Calculated properties

Formula & Space group & Case & Method & Remark & Result \\
\hline
AgSc$_4$Mg & - & (101)-oriented film, approximately 13 Å thick, with Zr on the outermost Sc sites & r2SCAN & - & electronic DOS in a window of about ±0.2 eV centered on the Fermi energy 1.219 states/eV per atom \\
InTi$_4$ & Immm, No. 71 & (0 1 0) face, 3.9 Å thick layer & HSE06 & - & E$_{vac}$ − E$_F$ 3.48 eV \\
NiTiGe & - & (110)-oriented film, approximately 8 Å thick, indexed in the ordered unit cell, with Si on the outermost Ge sites & HSE06 & - & calculated lowest direct band-gap energy E$_{dir}$ 0.441 eV \\
La$_8$Ge$_5$Sb & I-4, No. 82 & neutral vacancy on the La sublattice (VLa) (3-fold site), simulation box of 28 atoms & optB86b-vdW & doubtful & electronic DOS in a window of about ±0.4 eV centered on the Fermi energy 0.619 states/eV per atom \\
Au$_6$Mg$_4$CaBa & I4/mmm, No. 139 & - & WC & - & electronic DOS in a window of about ±0.4 eV centered on the Fermi energy 0.409 states/eV per atom \\
Zr$_2$SO$_3$I$_4$ & P1, No. 1 & - & r2SCAN+D3(BJ) & - & ΔH$_{mix}$ relative to ZrS$_2$I$_2$ (P-1) and ZrO$_2$I$_2$ (P-1) -33.94 meV atom⁻¹ \\
Mn2AuS4 & Fd-3m & neutral Mn-on-Au antisite, 28-atom cell & PBEsol & - & avg. 1NN radial relaxation around the defect (+ outward, − inward) -0.085 angstrom; maximum change in position of a host atom 0.086 angstrom \\
delta′-niobium(III) nitride & P6$_3$/mmc, No. 194 & substitutional Co on the Nb site (CoNb), 1 out of 24 & HSE06 & doubtful: it includes the strain energy of another functional's geometry & substitutional energy 2.82 eV \\
Ga$_3$V$_5$ & I-4m2, No. 119 & (1 0 0) face, 3.6 Å thick layer & r2SCAN & - & avg. NN distance r$_{NN}$ 2.469 angstrom; slab thickness between the outermost nuclei 2.805 angstrom; minimum nearest-neighbour distance 2.339 angstrom \\
strontium molybdate(VI) & P2$_1$/c, No. 14 & (0 0 1) face, 7.0 Å thick layer & HISS & - & calculated bandgap 6.35 eV \\
Y2Pd4ZnSi3 & P-4m2 & neutral Si vacancy (5-fold site), 30-atom cell & PBEsol & - & electronic DOS in a window of about ±0.4 eV centered on the Fermi energy 0.526 states/eV per atom \\
tetragonal NbSrO$_3$ & - & (1 0 0) face, 11.3 Å thick layer & PBEsol & - & electronic DOS in a window of about ±0.2 eV centered on the Fermi energy 0.351 states/eV per atom \\
AuMg$_2$BaSi & I4mm, No. 107 & - & PBEsol & without LO-TO splitting & top zone-centre optical mode 284 cm⁻¹ \\
potassium metaplumbate & Cmc2$_1$, No. 36 & substitutional Bi on the Pb site (BiPb), 1 out of 6 & r2SCAN+rVV10 & - & substitutional energy 0.10 eV \\
AlGa$_7$Sb$_8$ & Cm, No. 8 & substitutional Sn on the Ga site (SnGa) (site 5 of 7), 1 out of 21 & PET-OMAD-S (machine-learned potential) & - & substitutional energy 0.45 eV \\
LaPtBi & P63mc & neutral Pt vacancy, 54-atom cell & BLYP & doubtful & electronic DOS in a window of about ±0.4 eV centered on the Fermi energy 0.358 states/eV per atom \\
Y$_6$Ge$_2$Se$_3$S & P-1, No. 2 & neutral vacancy on the Y sublattice (VY) (next to 1 Ge, 2 S and 3 Se), 36-site supercell, all Δμ = 0 relative to the elemental phases & HSE06 & doubtful: it includes the strain energy of another functional's geometry & E$_f$ 2.15 eV \\
NbVO$_4$ & Cmm2, No. 35 & (0 1 0) face, 10.0 Å thick layer & HSE06 & - & calculated bandgap 0.00 eV \\
Pd2NiTe2 & Ibam & (110) surface, 10.9 Å film & HSE06 & - & calculated bandgap 0.00 eV \\
RuPd2O6 & P-31m & - & SCAN & - & calculated bandgap 0.00 eV \\
AuPd$_2$Y$_2$ & P4/mbm, No. 127 & (1 0 0) face, 3.7 Å thick layer & PBEsol & - & E$_{vac}$ − E$_F$ 3.69 eV \\
TiHf$_3$S$_2$Se$_6$ & C2/m, No. 12 & neutral vacancy on the Hf sublattice (VHf) (next to 4 S and 2 Se), 36-site supercell, all Δμ = 0 relative to the elemental phases & r2SCAN+rVV10 & doubtful: it includes the strain energy of another functional's geometry & E$_f$ 8.43 eV \\
InSc$_3$Y$_2$N$_6$ & P2/m, No. 10 & neutral vacancy on the N sublattice (VN) (next to 2 Sc and 4 Y), simulation box of 24 atoms & r2SCAN & - & calculated max. energy gap near E$_F$ 0.750 eV; calculated ε(lowest unoccupied) − ε(highest occupied) 0.000 eV \\
NiPd$_2$CoFe$_4$ & P4/mmm, No. 123 & - & PBEsol & - & electronic DOS in a window of about ±0.4 eV centered on the Fermi energy 0.956 states/eV per atom; spin polarization around the Fermi energy -42.64 %; maximum local spin moment 2.753 μB \\
InNa$_3$P$_2$O$_8$ & C2/m, No. 12 & substitutional Se on the O site (SeO) (site 3 of 3), 1 out of 24 & HSE06 & - & substitutional energy 4.04 eV \\
CdK$_2$AsH & P2$_1$/m, No. 11 & substitutional Ga on the Cd site (GaCd), 1 out of 8 & DSH & doubtful: the k-mesh, or the interpolation on it, may be too coarse & calculated max. energy gap near E$_F$ 1.631 eV; total magnetic moment per cell 1 μB; maximum local spin moment 0.045 μB \\
HfZr2NbN4 & R-3m & (11-20) surface, 6.4 Å film & HSE06 & - & calculated bandgap 0.00 eV \\
Nb$_2$Ta$_3$Hf$_2$C$_7$ & R-3m, No. 166 & - & MS1 & - & electronic DOS in a window of about ±0.4 eV centered on the Fermi energy 0.280 states/eV per atom \\
CdCuCsSe$_2$ & C2/m, No. 12 & neutral vacancy on the Cu sublattice (VCu), 30-site supercell, all Δμ = 0 relative to the elemental phases & r2SCAN+D4 & doubtful: it includes the strain energy of another functional's geometry & E$_f$ 1.03 eV \\
SrMg6Zn4 & P-6m2 & Pb substituting for Mg (12-fold site), 1 in 18 & r2SCAN+SOC & doubtful: it includes the strain energy of another functional's geometry & substitutional energy 0.03 eV \\
Fe4Ni5 & Immm & (010) surface, 13.2 Å film & PBEsol & doubtful: a label or description may not fit the structure that was computed & net spin moment 1.58 μ_B/atom \\
Ti$_4$Mg$_2$CN & P-3m1, No. 164 & (11-20) face, 4.6 Å thick layer & r2SCAN & - & E$_{vac}$ − E$_F$ 3.44 eV \\